Simulation summary

Q: What does r2SCAN meta-GGA give for a defect pair of a N self-interstitial and Y incorporated on the Al sublattice in w-AlN (charge -1) (remark: such values missed their lab check)?
A: The initial-state chemical shift of the nitrogen 1s binding energy, referenced to the perfect lattice, for the atom with the higher value of 2 distinct kinds lying 3.1 Å from the centre of the defect is -0.76 eV, the defect-induced change in the 1s binding energy of one nitrogen atom 3.5 Å from the center of the defect (initial-state model, relative to the perfect crystal) is -0.87 eV, the initial-state chemical shift of the nitrogen 1s binding energy, referenced to the perfect host, for the atom with the 3rd highest value among 3 distinct kinds located 3.9 Å from the centre of the defect is -0.52 eV, the N 1s BE(defective) − BE(pristine), initial state only, single atom, 2nd highest value of 3 kinds of site at 3.9 Å from the defect centre is -0.36 eV and the nitrogen 1s initial-state core-level shift (CLS) in binding energy with respect to the pristine crystal, for the one atom with the highest value among 3 inequivalent types 3.9 Å from the center of the defect is 0.18 eV.

Task: estimate the r2SCAN meta-GGA result for a defect pair of Sc incorporated on the Ga sublattice and Ge incorporated on the Ga sublattice in wurtzite GaN (space group P63mc) (charge +1) (remark: such values missed their lab check).
Answer: initial-state chemical shift of the nitrogen 1s binding energy, referenced to the perfect lattice, for the atom with the higher value of 2 distinct kinds lying 3.5 Å from the centre of the defect 0.48 eV